Computed values

Heusler LiPd$_2$Ga | PBE | DOS near E$_F$ (about ±0.2 eV) 0.436 states/eV per atom | Fermi-surface average of v$_F$ 6.378 10⁵ m/s
TiW (0 1 0) surface (Cmmm, orthorhombic), 11.3 Å slab | r2SCAN | DOS near E$_F$ (about ±0.2 eV) 1.303 states/eV per atom